Calculated properties

With DFT-PBEsol, we obtain for TiWCo5IrAl4 [Pmmm] a net spin moment of 0.25 μB/atom.

Calculations on Fe2CoNi [P4/mmm] (-4.5% biaxial strain in the (110) plane, other dimensions held) with DFT-PBEsol yield a net spin moment of 1.86 μB/atom.

Calculations on Pb3HfTiMnO9 [#156] with DD-r2SCANH yield a net spin moment of 0.20 μB/atom.

Calculations on Ba3MnO4 [#167] with hybrid DFT (HSE06) yield a net spin moment of 0.38 μB/atom.

With DFT (LDA), we obtain for CdMnSe2 [#8] (biaxially strained by -1.6% in the (001) plane) a net spin moment of 0.00 μB/atom.

With optB86b-vdW, we obtain for Fe3Co4Pd3 [P3m1] a net spin moment of 1.57 μB/atom.

Calculations on Ni3Co4Ga [#123] with WC yield a net spin moment of 0.95 μB/atom.

Calculations on Fe3Co3Pt2 [#69] (biaxially strained by -0.75% in the (010) plane) with DFT (r2SCAN) (remark: doubtful: it relaxed to a cell whose proportions differ from the given one's by over 8%) yield a net spin moment of 1.96 μB/atom.

Calculations on MnFe2Al [#216] with hybrid DFT (HSE06) (remark: not the ground state) yield a net spin moment of 2.19 μB/atom. When MnFe2Al (L2_1, Fm-3m) is measured, the saturation moment per atom is 0.395 μB.

Calculations on Li7Mn5O12 [#10] (biaxially strained by -2% in the (100) plane) with DFT (r2SCAN) (remark: doubtful: the run may have ended in a false, metastable or unconverged electronic or spin state) yield a net spin moment of 0.66 μB/atom.

Calculations on CaFeOTe [#11] with PBEsol+SOC yield a net spin moment of 0.00 μB/atom.

Calculations on a free-standing 2D crystal of VOCl with WC yield a net spin moment of 0.67 μB/atom.

With DFT (r2SCAN), we obtain for Na2IrF6 [#162] (pressure: 7.5 GPa) a net spin moment of 0.11 μB/atom.

With DFT (r2SCAN), we obtain for MgMn2Hg2Te5 [Cm] (on the lattice of MgCd2Hg2Te5) a net spin moment of 1.00 μB/atom.

With DFT (r2SCAN), we obtain for CrNi6Pb [#123] a net spin moment of 0.26 μB/atom.

With hybrid DFT (HSE06), we obtain for NbFe2Co8 [#12] a net spin moment of 1.80 μB/atom.

Calculations on Ca2IrAlO6 [#12] with LDA+SOC yield a net spin moment of 0.00 μB/atom.

Calculations on Fe2CoAlC [P4/mmm] (at 1.5 GPa) with DFT-PBEsol yield a net spin moment of 0.36 μB/atom.

With DFT (LDA), we obtain for Cr2FeGaN [P4/mmm] a net spin moment of 0.51 μB/atom.

With r2SCAN+D3(BJ), we obtain for VPt3Se6Te2 [P3m1] (-1% uniaxial strain along [11-20]) a net spin moment of 0.13 μB/atom.

Calculations on Ba2LaRuO6 [R-3] (+3% uniaxial strain along [0001], other dimensions held) with DFT-PBEsol yield a net spin moment of 0.30 μB/atom.

Calculations on Ta3Co7NiAl [#156] with HSEsol (remark: doubtful: the cell isn't fully relaxed) yield a net spin moment of 1.22 μB/atom.

Calculations on KGdTe2 [R-3m] with hybrid DFT (HSE06) yield a net spin moment of 1.75 μB/atom.

With DFT (r2SCAN), we obtain for TaCrIrNi [#47] a net spin moment of 0.57 μB/atom.

With hybrid DFT (HSE06), we obtain for InCrFCl2 [#123] (up-up-down spin configuration) a net spin moment of 0.27 μB/atom.

With DFT (LDA), we obtain for Co4CuAg [P4/mmm] a net spin moment of 1.02 μB/atom.

Calculations on MnN2Se2 [P-3m1] with rev-vdW-DF2+SOC yield a net spin moment of 0.53 μB/atom.

Calculations on MnCrF6 [R-3] with r2SCAN-L yield a net spin moment of 0.88 μB/atom.

Calculations on V2GaS4 [#141] (-1% strain applied along the [110] axis) with DFT (r2SCAN) yield a net spin moment of 0.00 μB/atom.

Calculations on elpasolite Rb2NaNiF6 with DFT (r2SCAN) yield a net spin moment of 0.10 μB/atom.

Calculations on TiNi4 [#166] with DFT (LDA) (remark: doubtful) yield a net spin moment of 0.25 μB/atom.

With HISS, we obtain for WCr2PtC [#123] (biaxially strained by -0.5% in the (001) plane) a net spin moment of 0.00 μB/atom.